Calculated properties

According to PBEsol, V2WHfN4 (space group P3m1) has a volume of 9.6 Å³ per atom.